First-principles data

With HSE06 ΔSCF on r2SCAN+rVV10 geometries, we obtain for an F atom (bonded to Xe, and to Zr of the surface) of intact adsorbed XeF2 on hydroxylated (1̄11) face of monoclinic-phase ZrO₂ bearing 4.5 bridging OH groups per square nanometer (coverage = 0.75/nm2) (remark: not checked against measurements; at best metastable, as a reacted form is lower; less sure, as electrons probably drifted into a level that the hole pulls down) a F 1s binding energy minus that of F bonded to Xe in gaseous XeF₂ of -1.25 eV. With PBEsol ΔSCF on r2SCAN geometries, we obtain for a Mo atom (bonded to 1 C at 2.18 Å, 1 O at 2.47 Å and 6 Mo at 2.54 to 3.19 Å; bonded to the added C; in the electrode's outer plane) at interstitial C (in the electrode's outer plane) in a stack of amorphous Al₂O₃ sandwiched between Mo(110) electrodes with 6.2 additional O atoms/nm² (remark: atoms' shifts narrowly missed their lab check; one small model of the interface; the stack has a lower, rebuilt form; includes a wider rearrangement of the stack) a change in the same atom's Mo 3d binding energy on introducing the defect of -0.08 eV, a contribution of initial-state effects to the molybdenum 3d XPS shift compared with the same atom without the defect of -0.08 eV and a final-state term of ΔEB(Mo 3d) relative to the same atom in the defect-free model of 0.00 eV. Calculations on the band of the O-H stretch of weakly hydrogen-bonded OH bonded to In and Si (one mode per cell) at the reacting site after the step O-SiMe3* + InMe3 → O-InMe2* + SiMe4 (earlier: SiMe3(NMe2) binds at O-H and loses NMe2 as HNMe2) on α-cristobalite SiO₂(101) surface with 4.9 single silanol groups per nm² (cell area 1.6 nm²) with r2SCAN+rVV10 (remark: such values missed their lab check in r2SCAN+rVV10; the product may have lower forms; rough for a hydrogen-bonded group) yield a Morse-corrected vibrational frequency of 3399 1/cm. Calculations on the first activated complex formed as HF splits the indium–oxygen bond of InF₂(H₂O)-OIn(OH)₂(H₂O) (a cluster mimicking In₂O₃) in aqueous solution (3 further explicit waters, etchant at 1 mol/L, a path on which the metal first binds the new group; at this point: In-F forms) with ωB97M-V/SMD//B3LYP-D4 yield a bond order (Wiberg) of the In–O linkage to the departing fragment of 0.38 and a Wiberg bond order (WBO) of the forming indium–fluorine bond of 0.11. With DFT-HSE06, we obtain for wurtzite-type GaN with strontium substituted on 25% and silicon on 25% of the cation sites (zero pressure, one Ga₂₄Sr₁₂Si₁₂N₄₈ SQS, single-domain state) (remark: not checked against measurements) a stiffness matrix element C11 of 200 GPa, a stiffness matrix element C12 of 92 GPa, a stiffness matrix element C13 of 57 GPa, a stiffness matrix element C33 of 216 GPa and a stiffness matrix element C44 of 56 GPa. With TASK, we obtain for a complex of one oxygen vacancy and 2 hydrogen atoms near the interface of amorphous HfO₂ on single-layer MoS₂ (1.1 angstroms inside the HfO₂ (amorphous) from interface 1) (remark: one site in one model; shallow levels aren't counted; the passivant doesn't stay bonded at the defect; the defect moves or rebonds away from this site) a thermodynamically stable charge state over the entire 1L-MoS₂ band gap of 4 e. Calculations on a Ga vacancy near the interface of pseudomorphic Al0.5Ga0.5N on GaN(0001) (1.6 Å into the Al0.5Ga0.5N from interface 1, the Ga face, (0001), of GaN against Al0.5Ga0.5N, at a site bonded to 4 N, Fermi level at the VBM of GaN, against α-Ga) with HISS (remark: one site in one model; the defect moves or rebonds away from this site; a hybrid's energy for a metal is a doubtful reference; not checked against measurements) yield a formation energy for a defect charge of +3 of 5.03 eV and a formation energy for a defect charge of +2 of 6.31 eV. Calculations on InGaZnO₄ (space group R3m) doped with 1.4×10²¹ cm⁻³ Te on 11.1% of the In sites (gallium and zinc occupying different crystal layers, neutral dopant superlattice, r2SCAN cell parameters of the undoped host, site symmetry m (Cs), SOC excluded) with LAK on r2SCAN geometries (remark: the same calculation in HSE06 missed its lab check; another form is close in energy, and other methods may prefer it) yield a Fermi energy measured from the top of the valence band of 3.281 eV, a blue shift of the absorption edge of 1.314 eV, a m*_opt (electrons) of 0.515 m_0 and a plasma energy Ep without background dielectric screening of 1.91 eV. With HISS, we obtain for N on Si's site near the interface of pseudomorphic Si0.75Ge0.25 on Si(001) (0.3 Å into the Si from interface 1, at a site bonded to 4 Si) (remark: one site in one model; shallow levels aren't counted) a stable charge state q at EF = EV (Si₀.₇₅Ge₀.₂₅) of 1 e and a stable charge q at the Si₀.₇₅Ge₀.₂₅ conduction-band edge Fermi level position of -1 e. Calculations on the reaction Ru(MeCp)2* → Ru(MeCp)* + (MeCp)* on Ru(0001) precovered with 7.5 NH per nm² (surface cell area 1.59 nm²) with harmonic transition-state theory on rev-vdW-DF2 (remark: this method missed its lab check on clean surfaces' barriers; the layer has a lower arrangement that the search missed; DFT didn't follow the whole path; may be too fast, as any rise to the separated fragments isn't counted) yield a log10 of the forward rate constant in s⁻¹ at 200 °C of -6.0, a log10 of the forward rate constant in s⁻¹ at 300 °C of -2.6, a log10 of the forward rate constant in s⁻¹ at 400 °C of -0.3 and a decadic logarithm of the reactive sticking coefficient at 300 °C in the absence of blocking by the layer of -12.3. With r2SCAN-D4//ωB97X-D3(BJ), we obtain for the gas-phase dissociative electron attachment e⁻ + HfCl3(hmds) → HfCl2(hmds) + Cl⁻ (hmds: bis(trimethylsilyl)amido) (remark: not checked against measurements) a thermodynamic threshold (T = 0 K) of 1.66 eV. Calculations on the HO₂⁻-mediated cleavage of the Si-N bond of the silicon nitride cluster model Si(OH)F₂-NHSiH₃ in water, the O-O bond of HO₂⁻ staying intact (3 additional explicit water molecules, 1 M etchant, associative mechanism) with LC-ωPBE-D3(BJ)/SMD//B3LYP-D4 (remark: this method missed its lab check) yield a Gibbs free energy of the product complex relative to the separated reactants at 25 °C of -54.9 kJ mol⁻¹. Calculations on adsorbed SiH₃ on Rh(111) with preadsorbed F at 11.9 atoms/nm² (surface cell area 1.01 nm²) with r2SCAN+rVV10//rev-vdW-DF2 (remark: the same calculation in rev-vdW-DF2 missed its lab check on clean surfaces; an adsorbed state may be short-lived; the slab's lower magnetic state isn't used) yield an E_f (vs. SiH₄(g), H₂(g)) of -0.47 eV. With r2SCAN+rVV10, we obtain for polar orthorhombic (Pca21) Hf0.5Zr0.5O2 with Gd on 12.5% of the cation sites and F on 6.25% of the anion sites (stress-free, one quasi-random Hf14Zr14Gd4O60F4 cell, lowest unconstrained path found for polarization reversal in 32 formula units) (remark: not checked against measurements; may be too low) an energy barrier to polarisation reversal, ΔEb of 46.3 meV per formula unit. Calculations on silicon–carbon bond scission by the NH₂O⁻ ion in water for SiC or SiCO modeled as the cluster SiF₃-CH₂SiH₃ (3 additional explicit water molecules, 1 M etchant, associative mechanism) with ωB97M-V/SMD//B3LYP-D4 (remark: this method missed its lab check) yield a ΔG‡ of TS4 (H transfer) measured from the separated reactants at 25 °C of 58.4 kJ mol⁻¹, a Gibbs free energy change from the separated reactants to the fourth intermediate (an adduct) at 25 °C of -32.3 kJ mol⁻¹, a Gibbs energy of the fifth transition state relative to the separated reactants (Si-C breaks and H transfer, 25 °C) of 43.1 kJ/mol and a Gibbs free energy of the product complex relative to the separated reactants at 25 °C of -142.0 kJ mol⁻¹. With LAK on r2SCAN geometries, we obtain for an In atom (bonded to 6 O; to 5 O without the defect; 2.75 Å from the defect) at interstitial H (charge -1; as a hydroxyl; nearest metals Zn at 2.3 Å, Zn at 2.3 Å, Zn at 2.6 Å, Zn at 2.7 Å and In at 2.8 Å) in a-InGaZnO (In:Ga:Zn = 1:3:6) (remark: such values missed their lab check, which had only other elements; a learned potential made the glass; metals trap two of the electrons, and in HSE06 such forms are almost never as stable as charge +1) a ¹¹⁵In quadrupolar coupling constant C_Q of 120 MHz. With PBEsol on r2SCAN+rVV10 geometries, we obtain for a polar Pca2_1 Hf₀.₅Zr₀.₅O₂(001) slab between two RuAl(110) electrodes held at the same potential (8 cation planes thick, ordered alloy, CsCl-type RuAl strained to fit the film, abrupt single-domain model, polarization counted from cubic fluorite, with 1/2 O removed and 1/2 F added for each outermost cation at its top interface, at the top electrode) (remark: the same calculation in r2SCAN+rVV10 missed its lab check; includes any change in the interface's bonding) a ΔφBn on switching P from pointing toward the electrode to pointing away from it of -0.67 eV. Calculations on an unsupported 6-cation-layer Hf₀.₅Zr₀.₅O₂ (001) slab cleaved from the antipolar Pbca phase (alternating Hf/Zr planes, NH replacing O at a coverage of 2 per 53 Å² per side, indexed to a 10.0 × 5.2 × 5.1 Å cell) with r2SCAN+rVV10 (remark: not checked against measurements; sensitive to the arrangement of H) yield an absolute value of the vacuum-level discontinuity across the film of 0.00 eV. Calculations on the decomposition of adsorbed SiI₃ to adsorbed SiI₂ and adsorbed I on silicon-terminated HfSi(210) (indexed with b < c < a) with harmonic transition-state theory on r2SCAN+rVV10//rev-vdW-DF2 (remark: the same calculation in rev-vdW-DF2 missed its lab check on barriers; an adsorbate has partly split; further bonds break past the saddle) yield a log10 of the forward rate constant in s⁻¹ at 200 °C of 12.1, a log10 of the forward rate constant in s⁻¹ at 300 °C of 12.1 and a log10 of the forward rate constant in s⁻¹ at 400 °C of 12.1. Calculations on a C atom (bonded to H and 2 C; one of 2 alike) of intact adsorbed CoCp(CO)2 on bare Al(111) (coverage 0.91 per nm²) with r2SCAN on r2SCAN+rVV10 geometries (remark: partly dissociated, with a bond stretched by over 18%) yield a ground-state QTAIM charge of C of -0.10 e, a Bader charge of C with the core hole (hole charge included) of -1.24 e, a Bader electron gain ΔN of the adsorbate in response to core ionization (overestimates the transferred charge) of 0.66 and a range of initial-state C 1s core-level shifts among like atoms (max − min) of 0.22 eV. Calculations on a surface Hf atom (bonded to 4 O and 2 F, and to O of the adsorbate; 1.1 Å below the adsorbate-free surface's top heavy atom) beside intact adsorbed CO2 on surface-fluorinated monoclinic HfO₂(001) bearing 7.6 bridging fluorine atoms per square nanometer (coverage = 0.95/nm2) with HSE06 ΔSCF on r2SCAN+rVV10 geometries (remark: its lab check passed, but had no case like this; one of several forms of this termination; the surface is metastable, as it has a lower form; its calibration, in a metal, may not carry over; less sure for a transition metal in a compound) yield a Hf 4f7/2 binding energy (referenced to the vacuum level of the adsorbate-free surface, calibrated to one measured line) of 22.83 eV. Calculations on a Zn atom (bonded to 4 O at 1.88 to 2.03 Å) in a-In-Zn-O (cation ratio In:Zn = 1:5) (undefected host, quenched structure no. 3) with DFT-r2SCAN (remark: such values missed their lab check; a learned potential made the glass) yield a C_Q(⁶⁷Zn) of 33.9 MHz and a ηQ of 0.43. Calculations on a nitrogen–vacancy defect pair (N_O–V_In) in bixbyite diindium trioxide (charge 0, spin 1, on the In site with 6 O at a mean 2.19 Å, about C1 symmetry, nucleus: In with 6 O at 2.12 to 2.22 Å, 4.91 Å from the atom with the most spin) with DD-PBE0 on HSE06 geometries (remark: the isotropic part lacks core polarization) yield a Fermi contact hyperfine parameter a of ¹¹⁵In of 5.09 MHz and a ¹¹⁵In dipolar hyperfine coupling T (A∥ = A_iso + 2T) of 0.55 MHz. With optB88-vdW//rev-vdW-DF2, we obtain for CHCHC adsorbed on Al-terminated NiAl(100) (remark: the same calculation in rev-vdW-DF2 missed its lab check) an E_f (vs. CH₄(g), H₂(g)) of 3.14 eV.